First-principles data

| formula | space group | case | method | density of states N(E) averaged over approximately EF ± 0.2 eV [states/eV per atom] | E_strained − E_unstrained [meV/atom] | mean biaxial stress (tension positive) [GPa] |
|---|---|---|---|---|---|---|
| TiCuB | Cmcm | -1.5% biaxial strain in the (001) plane | r2SCAN+D3(BJ) | 0.320 | 6.224 | -6.373 |